First-principles data

LAK on r²SCAN geometries gives an O atom (bonded to 2 In and 1 Ga at 1.82 to 2.18 Å) in a-InGaZnO$_{4}$ (low density, 5.24 g/cc) (quenched sample no. 4, free of defects) (remark: such values missed their lab check; a learned potential made the glass; the sign means little, as η is near 1) a C_Q(¹⁷O) of 4.54 MHz.